Calculated properties

According to BEEF-vdW on rescaled rev-vdW-DF2 geometries, one Sc dopant at a first-layer Cu lattice site of the Cu(110) slab (remark: the same calculation in rev-vdW-DF2 missed its lab check on pure metals) has a substitution energy (Sc taken from solid Sc, Cu returned to solid Cu) of -0.50 eV and a segregation energy (from the like site 3.7 Å deep, negative if this site is favored) of -0.31 eV.

According to r2SCAN+rVV10, the etch step (*Ge)2(*GeH)Ge(OH) + HF(g) + H2O(g) → (*Ge)(*GeH)GeF(OH) + *GeH + H2O(g) (HF breaking the Ge-Ge back bond, with H2O as the proton's relay) on Ge(100)-(2×1), with one OH and one H on each dimer, and every OH on the same side of the row (at the Ge that starts bonded to O at 1.80, Ge at 2.44, Ge at 2.45 and Ge at 2.52 Å, whose 2.44 Å bond breaks, 1.28 nm² cell) has a lower bound on the transition state's imaginary frequency of 647 cm-1.

At the HSE06 ΔSCF on r2SCAN+rVV10 geometries level, a surface O atom (bonded to H and 2 Hf, and to Hf of the adsorbate; level with the adsorbate-free surface's top heavy atom) beside the adsorbed product of the step O-Hf(C5H5)(NMe2)2* + H2O → O-Hf(C5H5)(NMe2)(OH)* + HNMe2 (earlier: HfCp(NMe2)3 binds at O-H and loses NMe2 as HNMe2) on hydroxylated monoclinic HfO2(001), with 7.6 bridging OH per nm² (coverage 0.95 per nm²) (remark: its lab check passed, but had no case like this; the product may have lower forms) shows a core-level O 1s binding energy (from the vacuum level of the adsorbate-free surface, calibrated to one measured line) of 537.39 eV and a core-level O 1s binding-energy shift (relative to the substrate's own line) of 2.08 eV.

At the LAK on r2SCAN+rVV10 geometries level, 2H-MoS2 (P63/mmc) with N on 1.56% of the S sites (5.8×10²⁰ cm⁻³) (bulk layered crystal, periodic array of neutral dopants, at the undoped r2SCAN+rVV10 lattice, no spin-orbit coupling) (remark: not checked against measurements) shows a shift on doping of the lowest level into which the valence band edge splits of -0.597 eV, a spectral weight of the lowest level into which the valence band edge splits of 14 %, a shift on doping of the second-lowest level into which the valence band edge splits of 0.133 eV and a spectral weight of the second-lowest level into which the valence band edge splits of 84 %.

At the r2SCAN level, an O atom (bonded to 1 In, 1 Ga and 1 Zn; 2.68 Å from the defect) at interstitial H (charge -1; as a hydroxyl; nearest metals Ga at 2.4 Å, Ga at 2.7 Å, In at 2.8 Å, In at 3.0 Å and Ga at 3.1 Å) in amorphous In-Ga-Zn oxide (In:Ga:Zn = 1:4:1) (remark: such values missed their lab check; a learned potential made the glass; metals trap two of the electrons, and in HSE06 such forms are almost never as stable as charge +1; the sign means little, as η is near 1) shows a quadrupole coupling C_Q of ¹⁷O of -4.59 MHz and a field-gradient asymmetry η of 0.91.

According to a mean-field microkinetic model on r2SCAN+rVV10//rev-vdW-DF2 (worse than guessing on published processes), thermal (plasma-free) ALD of Pt on Pt(111), Pt(CH$_3$)$_2$(CO)$_2$ + H$_2$ chemistry (doses: 10 Pa for 2 s then 100 Pa for 10 s, with 5 s purges) (remark: this model missed its lab check; the model has no sink for the precursor's carbon, so any that stays limits growth; saturation is unsure, as dense layers rebuild the surface; self-limited growth) has a net Pt growth per cycle (100 °C) of 7.3 atoms/nm², a net Pt growth per cycle (200 °C) of 9.6 atoms/nm², a net Pt growth per cycle (300 °C) of 7.0 atoms/nm² and a net Pt growth per cycle (400 °C) of 5.4 atoms/nm².

According to HSE06, the Ca-In pair (CaGa–InGa) in beta-gallium(III) oxide (charge 0, spin 1/2, on the Ga site with 6 O at a mean 2.00 Å and the Ga site with 6 O at a mean 2.00 Å, about C1 symmetry, nucleus: O with 2 Ga at 1.90 to 2.06 Å and 1 Ca at 2.32 Å, with the most spin) has a net p spin on the atom (in its PAW sphere) of 0.677 electrons.

At the optB88-vdW//rev-vdW-DF2 level, the reaction HCOOH* → HCO* + OH* on Ru(0001) precovered with 2.9 tmm per nm² (1.02 nm² cell, tmm: trimethylenemethane) (remark: not checked against measurements; an adsorbed state may be short-lived) shows a reaction energy (each species adsorbed separately) of -0.27 eV.